Computed values

Calculations on an O atom (bonded to 2 In and 2 Zn; to 2 In and 1 Zn without the defect; 2.50 Å from the defect) at interstitial H (charge +1; as a hydroxyl; nearest metals Zn at 2.4 Å, Zn at 2.4 Å, Zn at 2.5 Å, Zn at 2.8 Å and Zn at 2.8 Å) in amorphous indium zinc oxide with an atomic In:Zn ratio of 1:5 with r²SCAN (remark: not checked against measurements; a learned potential made the glass; without the cell's charged background, about 0.2 eV higher per unit of positive charge; with the core hole its sign may differ) yield an initial-state O 1s binding-energy shift (relative to its element's mean in the defect-free film) of 0.19 eV and an initial-state O 1s binding-energy shift (relative to the same atom without the defect) of 0.47 eV.

With r²SCAN, we obtain for an O atom (of a hydroxyl; neighbours In at 2.23 Å (which has 6 O), In at 2.26 Å (5 O); H at 0.971 Å; 0.97 Å from the defect) at interstitial H (charge +1; as a hydroxyl; nearest metals In at 2.6 Å, In at 2.6 Å, In at 2.8 Å, Ga at 2.8 Å and Ga at 3.0 Å) in amorphous indium gallium oxide with an atomic In:Ga ratio of 2:1 (remark: not checked against measurements; a learned potential made the glass; without the cell's charged background, about 0.2 eV higher per unit of positive charge; with the core hole its sign may differ) an initial-state O 1s binding-energy shift (relative to its element's mean in the defect-free film) of 0.60 eV and an initial-state O 1s binding-energy shift (relative to the same atom without the defect) of 1.34 eV.

Calculations on an O atom (bonded to 2 In and 1 Ga; 3.97 Å from the defect) at interstitial H (charge -1; as H on metal; nearest metals In at 1.8 Å, In at 1.9 Å, Ga at 2.6 Å, Ga at 3.0 Å and Ga at 3.1 Å) in amorphous indium gallium oxide with an atomic In:Ga ratio of 1:2 with r²SCAN (remark: not checked against measurements; a learned potential made the glass; usually not the lowest form at this charge; includes a lasting rearrangement of the glass; without the cell's charged background, about 0.2 eV higher per unit of positive charge; with the core hole its sign may differ) yield an initial-state O 1s binding-energy shift (relative to its element's mean in the defect-free film) of 0.02 eV and an initial-state O 1s binding-energy shift (relative to the same atom without the defect) of 0.02 eV.

With r²SCAN, we obtain for an O atom (bonded to 3 In; 3.37 Å from the defect) at interstitial H (charge -1; as a hydroxyl; nearest metals In at 2.6 Å, In at 2.7 Å, In at 2.7 Å, In at 2.7 Å and In at 2.9 Å) in In2O3 in the amorphous state (remark: not checked against measurements; a learned potential made the glass; it may ionize in a larger cell; metals trap two of the electrons, and in HSE06 such forms are almost never as stable as charge +1; without the cell's charged background, about 0.2 eV higher per unit of positive charge; with the core hole its sign may differ) an initial-state O 1s binding-energy shift (relative to its element's mean in the defect-free film) of -0.27 eV and an initial-state O 1s binding-energy shift (relative to the same atom without the defect) of -0.02 eV.